Computed values

Task: estimate the HSE result for Ga8O11F2 in C2/m.
Answer: calculated energy gap 2.10 eV

Q: What does HSE give for Ba5Ru2O9I2 in R-3m?
A: The calculated energy gap is 2.60 eV.

Q: What does HSE give for DyKS2 in R-3m (remark: 4f levels left out)?
A: The calculated energy gap is 3.27 eV.

Q: What does r²SCAN give for SnSO4 in Pnma?
A: The calculated energy gap is 4.72 eV.

Q: What does r²SCAN give for Si4O7Te in P-3?
A: The calculated energy gap is 4.19 eV.

Q: What does r²SCAN give for NbTaZnO6 in Cm?
A: The calculated energy gap is 3.12 eV.

Task: estimate the DD-r²SCANH result for Si2(CN2)N2 in Aea2.
Answer: calculated energy gap 7.23 eV

Q: What does GGA-PBEsol give for Y2Pd4AlSn in P4/mmm?
A: The calculated energy gap is 0.00 eV.